crystal  space group  method  phonon-limited resistivity at 300 K along the best direction in r2SCAN, with any correction for spin-orbit coupling [μΩ cm]
Ba4AsSBr2  P2/m, #10  DFT (r2SCAN)  37.06
strontium digallide  P6/mmm, #191  DFT (r2SCAN)  22.16
Ti2CN  R-3m, #166  DFT (r2SCAN)  12.73
Zr3Tc2Pd  P4/mmm, #123  DFT (r2SCAN)  8.40